DFT results

PBE+D3(BJ) gives vanadium disulfide (P-3m1) (at the lattice parameters of SnS2) a magnetic moment per atom of 0.34 μ_B/atom.

DFT-LDA gives a nanosheet of Mn2AsPS6 a magnetic moment per atom of 0.80 μ_B/atom.

RPBE gives Nb2WMoO8 (C2/m) (+2.4% biaxial strain in the (100) plane, other dimensions held) a magnetic moment per atom of 0.09 μ_B/atom.

revPBE gives tetragonal Ruddlesden–Popper La4310 (remark: doubtful) a magnetic moment per atom of 0.03 μ_B/atom.

PBE0 gives Zn2Mn3O8 (C2/m) a magnetic moment per atom of 0.69 μ_B/atom.

PBE+rVV10L gives WVS2Se2 (P3m1) (-2% biaxial strain parallel to (0001)) a magnetic moment per atom of 0.13 μ_B/atom.

DFT (PBE) gives Nb2RuCo (P4/mmm) a magnetic moment per atom of 0.00 μ_B/atom.

HSE06 hybrid DFT predicts that Sr2NiMoO6 (I4/m) (+3% uniaxial strain along [100]) has a magnetic moment per atom of 0.20 μ_B/atom.